First-principles data

With r²SCAN+rVV10, we obtain for MoSe2 (N = 5) in the AbA–CaC–BcB–CaC–AbA stacking order (anion positions in capital letters, lowest atomic plane first) (remark: not checked against measurements) a conduction band minimum relative to the vacuum above (at 0.56 of the way from Γ to K) of -4.192 eV, a share of the conduction band minimum on layer 1 from the bottom of 6 %, a share of the conduction band minimum on layer 2 from the bottom of 23 %, a share of the conduction band minimum on layer 3 from the bottom of 42 %, a share of the conduction band minimum on layer 4 from the bottom of 23 % and a share of the conduction band minimum on layer 5 from the bottom of 6 %.